Calculated properties

Formula & System & Theory & Remark & Result \\
\hline
CH$_{2}$OH adsorbed on the (0001) face of ruthenium already covered with 1.3 cyclopentadienyl ligands per square nanometer & 1.59 nm² cell & optB88-vdW//rev-vdW-DF2 & the same calculation in rev-vdW-DF2 missed its lab check on clean surfaces & formation energy taking CH$_{4}$(g), H$_{2}$O(g) and H$_{2}$(g) as reference states 0.86 eV \\
Hf adatom on W(100) & - & transition-state theory on PBEsol with r2SCAN+rVV10's prefactor & the same calculation in r2SCAN+rVV10 missed its lab check on barriers & jump rate per path along the easiest diffusion direction at 25 °C 1.1e-11 s⁻¹; jump rate per path along the easiest diffusion direction at 100 °C 5.4e-07 s⁻¹; jump rate per path along the easiest diffusion direction at 250 °C 0.12 s⁻¹; jump rate per path along the easiest diffusion direction at 400 °C 110 s⁻¹ \\
reconstructed amorphous Al$_{2}$O$_{3}$ with F & one impact of a neutral 25 eV Ar atom, incident along the normal, on a line that passes 0.41 Å from Al 1.6 Å below the top and 1.94 Å from O 0.8 Å below the top, slab at 0 K & r2SCAN molecular dynamics & one trajectory, not a mean; a learned potential made the glass & largest depth attained by Ar along the inward normal from the uppermost host atom (negative above it) 0.45 Å; closest-approach distance r$_{min}$ of the projectile to any aluminum atom 1.54 Å; closest-approach distance r$_{min}$ of the projectile to any fluorine atom 3.15 Å; closest-approach distance r$_{min}$ of the projectile to any oxygen atom 1.96 Å; energy of the most energetic Al recoil in the target 7.20 eV; energy of the most energetic O recoil in the target 5.16 eV \\
Mn at the coincidence interface of Rh(111) with N-terminated TiN(111) & one solute atom per 1.00 nm², matched at 16:13 surface cells, rotated by 13.9°, TiN strained by -0.4% and -0.4% & r²SCAN & not checked against measurements; an idealized interface, with no sites tried inside the TiN & minimum segregation energy over all sites, relative to a substitutional site in bulk Rh (negative if bound) -0.64 eV \\
the transition state for diffusion of B into the Rh(100) surface & 1.7 B atoms/nm², between its most stable site up to 2.15 Å deep and that 2.15 to 4.3 Å deep & rev-vdW-DF2 & - & perpendicular height of boron measured from the outermost atoms of the clean surface -2.15 Å; shortest B–Rh distance 1.96 Å; QTAIM charge of B 0.42 e \\
the reaction Al(Cp)* → Al* + (Cp)* on Al/Ru-terminated RuAl(110) & - & rev-vdW-DF2 & this method missed its lab check; an adsorbate's ring lies on the surface, and has nearly left its metal & E$_{a}$ from the adsorbed reactant 0.29 eV \\
polar orthorhombic HfO$_{2}$ (space group 29) with cation-site Sc at 6.25% and compensating O vacancies on 1.56% of the O sublattice & (001) film at +3% biaxial strain, one quasi-random Hf30Sc2O63 cell, uniform polarization reversal through the tetragonal structure & DFT-LDA & not checked against measurements; the tetragonal structure is no minimum here, so the path may pass by others & E$_{reversed}$ − E$_{initial}$ (dopants fixed in place) 5.9 meV per formula unit; P$_{s}$ = ΔP/2 along the c axis 43.9 μC/cm² \\
yttrium aluminum garnet (Y$_{3}$Al$_{5}$O$_{12}$) & Au substituting for Y, in the growth that favours it most, with chemical potentials relative to the elements of 0 eV for Au and -8.43 eV for Y & r2SCAN with HSE06 band edges + a polaron self-interaction correction & not checked against measurements & energy of formation for net charge +1 with the electron chemical potential at the VBM 1.80 eV \\